{"compound": "AgPb", "system": "(110)-cut slab, approx. thickness 13 Å, Hg instead of the outermost Ag", "method": "PBE", "mean nearest-neighbour distance [angstrom]": 3.151, "thickness d from the bottommost to the topmost atom [angstrom]": 11.41, "nearest-neighbor distance between a substituted site and the rest of the film [angstrom]": 3.238}
{"compound": "ScInO3", "space_group": "R-3", "method": "RPBE", "hole conductivity effective mass (directional harmonic mean) [m_e]": 1.895}
{"compound": "RbRu2Ge2", "space_group": "Fddd", "method": "PBE", "volume per atom [Å^3/atom]": 22}
{"compound": "Ag4Li3Zn", "space_group": "Im-3m", "method": "AM05", "calculated band gap Eg [eV]": 0.0}
{"compound": "In2Ga2AlAs4P", "space_group": "Cm", "method": "PBEsol", "mass per unit volume [g/cm³]": 4.982, "mean nearest-neighbour distance [angstrom]": 2.457, "a-axis length [angstrom]": 13.56, "unit-cell parameter b [angstrom]": 4.085, "lattice parameter c [angstrom]": 10.04, "lattice angle β of the conventional cell [degrees]": 119.5}
{"compound": "TaWTe4", "space_group": "P-6m2", "system": "neutral tantalum-on-tungsten antisite defect, supercell size: 24 atoms", "method": "LDA", "remark": "doubtful", "average DOS within approximately ±0.4 eV of the Fermi level [states/eV per atom]": 0.590}
{"compound": "Zr2N2S", "space_group": "P63/mmc", "system": "(11-20) surface, 7.1 Å film", "method": "LDA", "mean nearest-neighbour distance [angstrom]": 2.164, "film thickness t from the outermost nuclear positions [angstrom]": 6.697, "closest atom–atom distance [angstrom]": 2.036}
{"compound": "ordered Mg0.5Cd0.5ZnSiO4", "space_group": "C2/m", "method": "r2SCAN", "volume per atom [Å^3/atom]": 10}
{"compound": "NaSbSSe", "space_group": "R3m", "method": "PBE", "a-axis length [angstrom]": 4.065, "lattice parameter c [angstrom]": 20.82, "mass per unit volume [g/cm³]": 4.276, "mean nearest-neighbour distance [angstrom]": 2.855, "closest atom–atom distance [angstrom]": 2.808}
{"compound": "Sn5ZnO6", "space_group": "Pm", "method": "LDA", "electron effective mass m* [m_e]": 0.41}
{"compound": "HfS2", "space_group": "P6_3mc", "system": "neutral vacant sulfur site (site 1 of 2), supercell size: 24 atoms", "method": "HSE06", "net spin magnetization integrated over the cell [Bohr magnetons]": 0.000, "maximum atom-resolved spin moment [Bohr magnetons]": 0.035}
{"compound": "SnGeSb2Te5", "space_group": "Cm", "system": "neutral vacant tin site, relative to the pure elements, supercell of 36 atoms", "method": "vdW-DF-cx", "remark": "doubtful: it includes the strain energy of another functional's geometry", "E_f [eV]": 1.6}